First-principles data

Nb6WMo5 [Immm] | r2SCAN meta-GGA | Fermi-level DOS including spin-orbit effects: 0.55 per eV per atom
TiPt2Si [Cmcm] | r2SCAN meta-GGA | Fermi-level DOS including spin-orbit effects: 0.50 per eV per atom | E_coh with spin-orbit coupling: 5.82 eV/atom
Ba3Pt3Zn [C2/m] | r2SCAN meta-GGA | Fermi-level DOS including spin-orbit effects: 0.36 per eV per atom
CrTa3B8 [P6/mmm] | r2SCAN meta-GGA | Fermi-level DOS including spin-orbit effects: 0.23 per eV per atom | E_coh with spin-orbit coupling: 6.91 eV/atom
Sn2GaAu3 [I4/mmm] | r2SCAN meta-GGA | Fermi-level DOS including spin-orbit effects: 0.38 per eV per atom
Ni6CoW [Fmmm] | r2SCAN meta-GGA | Fermi-level DOS including spin-orbit effects: 0.76 per eV per atom | E_coh with spin-orbit coupling: 4.92 eV/atom
AuMnZr6 [I4/mmm] | r2SCAN meta-GGA | Fermi-level DOS including spin-orbit effects: 0.96 per eV per atom
Rb3Bi2As [C2/c] | r2SCAN+rVV10 | Fermi-level DOS including spin-orbit effects: 0.37 per eV per atom
Ba3Cu4Sb4 [C2/m] | r2SCAN+rVV10 | Fermi-level DOS including spin-orbit effects: 0.17 per eV per atom
Zn2PtLa5 [Pbam] | r2SCAN meta-GGA | Fermi-level DOS including spin-orbit effects: 0.90 per eV per atom | E_coh with spin-orbit coupling: 3.88 eV/atom
Mg4Au3Ga [P4/mmm] | r2SCAN meta-GGA | Fermi-level DOS including spin-orbit effects: 0.29 per eV per atom
Sn6Au2Pt [P-31m] | r2SCAN meta-GGA | Fermi-level DOS including spin-orbit effects: 0.39 per eV per atom
CaPtP [P213] | r2SCAN meta-GGA | Fermi-level DOS including spin-orbit effects: 0.18 per eV per atom | E_coh with spin-orbit coupling: 4.77 eV/atom
WMo3 [Pm-3n] | r2SCAN meta-GGA | Fermi-level DOS including spin-orbit effects: 0.45 per eV per atom
NbTaC2 [R3m] | r2SCAN meta-GGA | Fermi-level DOS including spin-orbit effects: 0.07 per eV per atom | E_coh with spin-orbit coupling: 7.89 eV/atom
Ni2PuSi2 [I4/mmm] | r2SCAN meta-GGA | Fermi-level DOS including spin-orbit effects: 1.09 per eV per atom